Q: What does r2SCAN ΔSCF on r2SCAN+rVV10 geometries give for a surface Ru atom (bonded to 9 Ru, and to N of the adsorbate; 0.1 Å above the adsorbate-free surface's top heavy atom) beside the adsorbed product of the step NH3 → NH2* + H* (NH3 dissociates at a bond to H) on bare (0001)-oriented ruthenium surface (coverage 0.99 per nm²) (remark: the product may have lower forms)?
A: The Ru 3d5/2 binding energy (referenced to the Fermi level, calibrated to one measured line) is 279.87 eV, the Ru 3d5/2 BE shift from the substrate signal is -0.13 eV, the Ru 3d5/2 core-level shift excluding final-state screening, relative to the same line of the substrate is -0.08 eV and the final-state contribution to the Ru 3d5/2 core-level shift relative to the substrate peak is -0.05 eV.

Q: What does PBEsol ΔSCF on r2SCAN+rVV10 geometries give for a surface Ru atom (bonded to 6 Al and 4 Ru, and to C of the adsorbate; 0.1 Å above the adsorbate-free surface's top heavy atom; one of 2 alike) beside reacted InMe3 (split into CH3In (on Al and Ru) and 2 × CH3 (on Al and Ru)) on RuAl(110) (clean surface) (coverage 1.00 per nm²) (remark: its lab check passed, but had no case like this; its calibration, in a metal, may not carry over; other products may be lower)?
A: The Ru 3d5/2 binding energy (referenced to the Fermi level, calibrated to one measured line) is 278.80 eV.